1. Ta on Hf's site near the interface of monoclinic HfO2(001) on amorphous SiO2, 1.0 Å into the monoclinic HfO2 from interface 2, at a site bonded to 7 O: DFT-HSE06 (remark: one site in one model) net spin polarization N↑ − N↓ in charge state -1 2 μB, shortest bond length of the Ta atom, to O, charge state -1 1.977 Å, IAO atomic charge of Ta for the defect in charge state -1 1.34 e, largest Hirshfeld-projected spin on any one atom, an Ta atom, charge state -1 1.17 μB
2. C interstitial near the SiO2/4H-SiC(1-100) interface, in a-SiO2, 0.6 Å from interface 2, nearest neighbours 1 O + 1 Si (q = +2) and 3 Si (q = -2): DFT-HSE06 (remark: one site in one model) net spin polarization N↑ − N↓ in charge state +1 1 μB, shortest bond length of the C atom, to O, charge state +1 1.164 Å, IAO atomic charge of C for the defect in charge state +1 0.01 e, largest Hirshfeld-projected spin on any one atom, an O atom, charge state +1 0.37 μB